the aqueous reaction CH3C(O)OOH + H15FSi10 (SMILES F[SiH]1[SiH]2[SiH2][SiH]3[SiH2][SiH]([SiH2]2)[SiH2][SiH]1[SiH2]3) → CH3COOH + H15FOSi10 (SMILES F[SiH]1O[SiH]2[SiH2][SiH]3[SiH2][SiH]([SiH2]2)[SiH2][SiH]1[SiH2]3), undissociated molecules at 1 mol/L in pure water, no explicit solvent | ωB97M-V/SMD//B3LYP-D4 (remark: checked against only a few measurements) | Gibbs energy of reaction at 25 °C -503.6 kJ/mol | electronic energy of reaction -509.7 kJ/mol